DFT results

RaTiO3 [R3m] by a fit to the RPA's screening (on r2SCAN's bands) → inverse screening length 1.46 Å⁻¹
YInS3 [P212121] by r2SCAN → mass density 4.51 g/cm³, energy above the lowest-energy combination of other phases 52 meV/atom, energy of cohesion 4.60 eV atom⁻¹
Ca2Al2O5 [Ima2] by r2SCAN → net magnetic moment μ 0.00 μB per atom
Sc3HgO [Pm-3m] by r2SCAN+rVV10 → bulk modulus B 119 GPa
Cu2GeTe3 [Cc] by r2SCAN → formation energy per atom -0.12 eV atom⁻¹ [experiment: Cu2GeTe3 (phase not stated): formation enthalpy = -92 kJ/mol (298 K, EMF)]
AgAu7 [Fm-3m] by r2SCAN+rVV10 → volume per atom 17.2 Å3/atom
TaVC2 [R-3m] by r2SCAN → mass density 10.49 g/cm³, energy above the lowest-energy combination of other phases 62 meV/atom, DOS at the Fermi level 0.35 per eV per atom
MgNiGeO4(010) slab [Pnma] by r2SCAN+U → surface energy per unit area 1.51 J/m²
RbFe2P2 [I4/mmm], interstitial Si by r2SCAN → volume occupied by a single inserted Si atom 26.7 Å³, change in total magnetization of the cell upon insertion of one Si atom 0.00 Bohr magnetons
CdIn2GeAs4 [I-42m] by HSE06+D3 → net magnetic moment μ 0.00 μB per atom
Ag2HgSe2 [P21/c] by r2SCAN+rVV10 → net magnetic moment μ 0.00 μB per atom
Ag2HgGeTe2Se2 [C2] by r2SCAN+rVV10 → formation energy per atom -0.15 eV atom⁻¹
Cu3Ta22S36 [Cm], neutral copper vacancy by r2SCAN → vacancy-induced Δμ_tot 0.13 Bohr magnetons
HgCd2Se3 [Cc], selenium-site germanium by the study of a defect (r2SCAN+rVV10, along one configuration coordinate) → defect emission linewidth (FWHM) at T = 300 K 0.25 eV, Huang-Rhys factor of the defect 16.6
Ba3ZnSb2O9 [P63/mmc] by r2SCAN → bulk modulus B 115 GPa
NbSi [Cmcm], dilute V dopant by r2SCAN → dissolution energy of vanadium -0.46 eV, dissolution energy of vanadium at saturation 0.51 eV, relaxation volume of the V solute -3.1 Å³
Sc2ZnGa5 [Pbam] by r2SCAN (remark: 40% if the elements aren't told apart) → dominant facet family's share of the equilibrium crystal shape (ECS) area 24 %
LiEu3O4 [Pnma] by r2SCAN → elongation of the Wulff polyhedron 1.02, flatness of the Wulff polyhedron 1.01, dominant facet family's share of the equilibrium crystal shape (ECS) area 52 %, average surface energy γ_avg of the Wulff particle 0.858 J/m², formation energy E_f of 5 nm NPs -2.848 eV atom⁻¹, degree of sphericity of the equilibrium crystal habit 0.89
zircon-type NbBO4(100) slab by r2SCAN+rVV10 → ionization energy (IE) calculated with a semilocal XC functional 8.02 eV, depth of the conduction band minimum below the vacuum level in semilocal DFT 4.86 eV
Zr3C2Sb [P63/mmc] by r2SCAN → modulus of elasticity in shear 86 GPa, modulus of elasticity in tension 220 GPa
lead bromide [P-3m1] by r2SCAN+rVV10 → mass density 5.76 g/cm³, energy above the lowest-energy combination of other phases 40 meV/atom, energy of cohesion 3.02 eV atom⁻¹ [experiment: PbBr2 (Pnma): density = 6.66 g/cm³ (298 K), cohesive energy = 167.6 kcal/mol (298 K)]
Cu3PSe2S2 [Pmn21] by r2SCANh → volume per atom 18.7 Å3/atom
Sc5SeS4 [R-3m] by PBEsol → mass density 4.09 g/cm³, energy above the lowest-energy combination of other phases 38 meV/atom, DOS at the Fermi level 0.57 per eV per atom
CoPt3O6 [Cmmm] by r2SCAN+U+rVV10 → modulus of elasticity in shear 81 GPa, modulus of elasticity in tension 218 GPa
4M-yttrium fluoroselenide by r2SCAN+rVV10 → formation energy per atom -3.22 eV atom⁻¹
Y(TeO3)F(010) slab [P21/m] by r2SCAN → surface energy per unit area 0.50 J/m²
ScMgCo4B4 [P21/m] by r2SCAN → formation energy per atom -0.39 eV atom⁻¹
anti-bixbyite zinc nitride by HSE06 → theoretical direct band gap 0.96 eV [experiment: Zn3N2 (Ia-3): optical gap = 1.52 eV (film, direct transition assumed, optical absorption)]
ZrPt2Cu [P4/mmm] by r2SCAN → mass density 14.38 g/cm³, energy above the lowest-energy combination of other phases 161 meV/atom, energy of cohesion 5.96 eV atom⁻¹, DOS at the Fermi level 0.64 per eV per atom
Pd3Ag5(221) slab [Cmmm] by r2SCAN → electron work function 4.69 eV
L21 Co2FeSn by r2SCAN → modulus of elasticity in shear 85 GPa, modulus of elasticity in tension 221 GPa
CuInSiS4 [I-4] by r2SCAN → formation energy per atom -0.70 eV atom⁻¹